Simulation summary

Within r2SCAN-L, ZrFe2Zn20 (Fd-3m) is found to have an average volume per atom of 14.4 Å³/atom.
Within r²SCAN, a neutral Ta-on-Nb antisite (site 1 of 2) in Ta2Nb2TiC5 (R3m) (40-atom cell) is found to have a near-Fermi-level density of states (DOS, window half-width ≈ 0.4 eV) of 0.313 states/eV per atom.
Within HSE06+D3(BJ), a nanosheet of Te6V2Zr (C2/m) (1 layer) (remark: doubtful: it includes the strain energy of another functional's geometry) is found to have an enthalpy of formation of -0.46 eV atom⁻¹.
A W dopant on a Hf site (W_Hf) in HfMoSi6Ti (P2) (1 in 4) was studied in HSE, where its near-Fermi-level density of states (DOS, window half-width ≈ 0.4 eV) equals 0.221 states/eV per atom.
The (10-11) facet of Sb3Sn (R-3m) (12.3 Å film) was studied in r2SCAN+SOC, where its workfunction equals 4.34 eV.
Within LDA+SOC, a Bi dopant on a Sn site (Bi_Sn) in Ag2MgSe4Sn (I-4) (1 in 4) is found to have a substitution energy of 1.26 eV.
Within r2SCAN+SOC, a neutral Zr vacancy (site 2 of 2) in Hf4Zr3C7 (R-3m) (42-atom cell, from the pure elements) (remark: doubtful: it includes the strain energy of another functional's geometry) is found to have a ΔEf of 9.77 eV.
Within GGA-PBEsol, Fe5PdPt4 (P4/mmm) is found to have a lowest q = 0 optical phonon frequency ν_opt (minus sign if imaginary) of 47.18 cm-1.
Within MACE-MPA-0 (machine-learned potential), the (100) surface of Cd3SSeTe (Imm2) (8.7 Å film) is found to have an E_surf of 0.22 J m⁻².
Within r²SCAN, Ag7Al8Ni (Pm-3m) is found to have an average volume per atom of 15.6 Å³/atom.
Within GGA-PBEsol, the (001) surface of CoGeO3 (C2/c) (7.4 Å film) is found to have a workfunction of 5.42 eV.
Hg3O8Sr4Zn (R-3m) was studied in GGA-PBEsol, where its enthalpy of formation equals -1.81 eV atom⁻¹.
The (010) facet of Ca5Se6Sr (C2/m) (6.3 Å film) was studied in r²SCAN, where its E_surf equals 0.98 J m⁻².
A Sr dopant on a La site (Sr_La) in LaP2Sb (Cm) (1 in 9) was studied in GGA-PBEsol, where its substitution energy equals 1.47 eV.
Within vdW-DF-cx, a neutral Mo vacancy (V_Mo) in Al6MoZr (P4/mmm) (32-atom cell) is found to have a near-Fermi-level density of states (DOS, window half-width ≈ 0.4 eV) of 0.319 states/eV per atom.
Within HSE, the (110) facet of Co2NiRh (P4mm) (3.6 Å film) is found to have a near-Fermi-level density of states (DOS, window half-width ≈ 0.2 eV) of 0.252 states/eV per atom, a spin polarization around the Fermi energy of -38.28 % and a largest on-site spin moment of 2.240 μ_B.